Calculated properties

When Ru(CH3)Cl3* → RuCl3* + CH3* on Al/Ru-terminated RuAl(110) is calculated with rev-vdW-DF2 (remark: this method puts whole depositions too far uphill), the reaction energy E_rxn, non-interacting separate adsorbates is 0.43 eV.

When the wet-etch step in which H3PO4 in water breaks the Si-O bond of the SiO2 cluster model Si(OH)2F-OSiH3 (plus 6 explicit H2O, etchant conc. 1 M, proceeding associatively) is calculated with ωB97M-V/C-PCM//B3LYP-D4 (remark: this method missed its lab check; the change with temperature is unreliable), the common logarithm of the transition-state theory (TST) rate per bond per second in 1 molar etchant at 80 °C is 0.4 and the common logarithm of the transition-state theory (TST) rate per bond per second in 1 molar etchant at 160 °C is 0.6.

When aluminum-site boron paired with aluminum-site boron in wurtzite aluminum nitride (charge -1, spin 1/2, about C1 symmetry, nucleus: Al with 4 N at 1.90 to 1.96 Å, 3.06 Å from the atom with the most spin) is calculated with PBEsol on HSE06 geometries (remark: this charge is never the stable one), the e²qQ/h of ²⁷Al is 3.97 MHz and the atomic spin population (Voronoi partitioning) is 0.018 electrons.

We ran r²SCAN+rVV10 on a free-standing (110) film of 10 cation layers cut from rock salt (Fm-3m) GaN (2×2 cell, with 5 H2O taken up on each face per 50 Å² cell) (remark: not checked against measurements; sensitive to the arrangement of H) and found that its magnitude of the vacuum potential step across the slab is 0.02 eV.

When oxygen-site carbon in α-alumina in No. 167 (total magnetic moment 1 μB for q = +5 and 0 μB for q = +4, metastable configuration at q = +4) is calculated with HISS (remark: it has rearranged away from the named sites; one charge is never the lowest (negative U); the same atoms are lower as another defect; an unsure charge correction; such values missed their lab check), the reorganisation energy λ for q = +5, starting at the q = +4 equilibrium geometry is 2.27 eV, the Huang–Rhys factor S for relaxation in charge state +5 from the geometry of charge state +4 is 42, the effective harmonic phonon energy of the q = +5 potential energy curve in the +5/+4 configuration coordinate diagram is 49 meV, the reorganisation energy λ for q = +4, starting at the q = +5 equilibrium geometry is 2.61 eV, the Huang–Rhys factor S for relaxation in charge state +4 from the geometry of charge state +5 is 39 and the effective harmonic phonon energy of the q = +4 potential energy curve in the +5/+4 configuration coordinate diagram is 62 meV.

When a vacancy on the silicon sublattice paired with silicon-site antimony in zinc-blende GeSi in No. 216 (ordered-alloy cell, N↑ − N↓ equivalent to 0 μB with defect charge +1 and 1 μB with defect charge 0) is calculated with HISS (remark: the same atoms are lower as another defect; a lower electronic state was found; the spin is unsure; from an extrapolated curve; such barriers missed their lab check, and real ones can be far lower), the E_b,n (classical, CC diagram, q = +1 before capture) is 1.11 eV and the classical hole capture barrier at charge 0 from the configuration coordinate diagram is 0.20 eV.

When In on La's site in rhombohedral LaAlO3 in R-3c is calculated with G0W0 from r²SCAN + r²SCAN relaxation energies (remark: r2SCAN misplaces the host's 4f levels; the host's gap may be too narrow; not converged with the cell's size; not checked against measurements), the (2-/0) level relative to the valence band maximum is 3.59 eV.

We ran HISS on oxygen vacancy (V_O) close to the interface between amorphous Al2O3 and amorphous SiO2 (d = 4.7 Å from interface 1 into a-SiO2, local coordination 2 × Si) (remark: one site in one model; a metastable level in HSE06; the carrier is trapped on other atoms nearby; its rebonding leaves an atom further out short of a bond; the same calculation in HSE06 missed its lab check) and found that its ε(+1/0) − E_VBM, a-Al2O3 is 2.00 eV.

When Al on As's site in zinc-blende AlAs in F-43m (net spin 2 μB at charge 0 and 1 μB at charge -1) is calculated with DD-r²SCAN (remark: such values missed their lab check), the emission linewidth at 0 K for electron capture by the 0 charge state is 0.18 eV and the emission linewidth at 0 K for hole capture by the -1 charge state is 0.19 eV.

We ran PBEsol (partly with r²SCAN force constants) + T-matrix and Boltzmann transport on antimony-site hydrogen in cubic gallium antimonide (uncharged, H shifted off its lattice site, akin to an interstitial next to a vacancy, 1E20 defects per cm³) (remark: the same calculation in r2SCAN missed its lab check; from a small supercell, whose images affect the defect strongly; the host's gap nearly or wholly closes in this functional; rough, as an atom is too loosely held to be harmonic) and found that its avg. phonon-defect scattering rate (ΔIFC only, f = 0.5 THz) is 9.2 ns⁻¹, its avg. phonon-defect scattering rate (ΔIFC only, f = 1 THz) is 34 ns⁻¹, its avg. phonon-defect scattering rate (ΔIFC only, f = 1.5 THz) is 84 ns⁻¹, its avg. phonon-defect scattering rate (ΔIFC only, f = 2 THz) is 100 ns⁻¹ and its avg. phonon-defect scattering rate (ΔIFC only, f = 3 THz) is 140 ns⁻¹.

When the addition channel of the gas-phase MoO2Cl2 + HF reaction leading to MoO(OH)Cl2F is calculated with ωB97X-D3(BJ), the d(H–F) of the broken bond in the product is 4.16 angstrom, the Mayer bond order of the broken H-F bond in the product is 0.00, the newly formed Mo–F bond distance in the product is 1.85 angstrom, the MBO of the newly formed Mo–F bond in the product is 0.90, the newly formed H–O bond distance in the product is 0.97 angstrom and the MBO of the newly formed H–O bond in the product is 0.93.

We ran B3LYP-D4/C-PCM on the third intermediate in the aqueous oxidation of the Si-Si bond of SiF3-SiH3 (a cluster model of silicon) by HO2⁻ (3 further explicit waters, etchant at 1 mol/L, multistep oxidation; at this point: adduct) and found that its silicon–oxygen distance in the new bond is 1.772 angstrom and its entering group–reaction centre–leaving group bond angle is 88 °.

When the reaction O-H* + ZrBr4 → O-ZrBr3* + HBr (first ligand exchange) on hydroxylated HfO2(-111) of the monoclinic phase, with 2.3 terminal and 2.3 bridging OH groups per nm² (computational cell spanning 1.31 nm^2) is calculated with rev-vdW-DF2//r²SCAN+rVV10 (remark: r2SCAN+rVV10 missed its lab check on barriers; a barrierless path may exist; a higher saddle may lie on the way; a lower path may exist; other bonds change too; the path ends above the lowest product, and the step's own rise may be far lower), the maximum rise in energy from any state to a later one on the full reaction and desorption profile is 1.55 eV.

We ran r²SCAN on r²SCAN+rVV10 geometries on one H2 molecule in amorphous phase of Hf2Si2O5N2 (lowest-energy interstitial site of one cell, centre 2.18 Å from the nearest pristine host atom, shortest contact with the host H···Hf 2.20 Å) (remark: not checked against measurements; a learned potential made the glass) and found that its ΔE_sol (free gas → dissolved state, negative if exothermic) is 0.00 eV.

We ran HISS on Si_i point defect near the SiO2-on-Si3N4 interface (1.8 Å into the amorphous SiO2 from interface 1, bonded to 1 N + 2 O + 1 Si at charge +2, bonded to 2 O + 2 Si at charge 0) (remark: one site in one model; includes a wider rearrangement of the stack; the defect moves or rebonds away from this site; not converged with the cell's size; the same calculation in HSE06 missed its lab check) and found that its effective U for charge state +1 is -0.44 eV.

When the gas-phase protolysis Rh(hfac)(CO)2 + (CH3)3CNH2 → Rh((CH3)3CNH)(CO)2 + Hhfac (Hhfac: hexafluoroacetylacetone (enol), hfac: hexafluoroacetylacetonate) is calculated with ωB97X-D3(BJ), the molar reaction entropy Δ_rS at T = 298 K and p = 1 bar is 28.8 J/(mol K) and the ZPE correction to ΔH_rxn is -2.0 kJ mol⁻¹.